DFT results

crystal	space group	functional	result
Mg4Pd2Sn5	P2/m	r²SCAN	density of states within about 0.4 eV of the Fermi level 0.360 states/eV per atom
TiRh5Ga4	P4/mmm	r²SCAN	formation energy -0.76 eV/atom